Calculated properties

| Crystal | Symmetry | Theory | Result |
|---|---|---|---|
| triclinic BaSrLaWO6 | P-1 | HSE06 | computed minimum vertical gap between the valence and conduction bands 1.26 eV |
| monoclinic La2Ru2Ge | C2/c | r2SCAN | average QTAIM charge of La 1.28 e; average QTAIM charge of Ru -1.01 e; average QTAIM charge of Ge -0.53 e |
| orthorhombic Sr3YNi2O8 | Amm2 | r2SCAN+U | volume scaling exponent of the magnetic moment 2.40; inverse volume compressibility 138 GPa |
| tetragonal YBi2 | I4/mcm | r2SCAN+rVV10 | unscreened Drude plasma energy 5.21 eV; lowest principal unscreened plasma frequency 1.10 eV; ħω of the lowest plasmon 14.02 eV; opaque-surface solar absorptance α_sol 44 %; light transmittance τv of a 10 nm layer 26 %; width of the hyperbolic region 0.76 eV |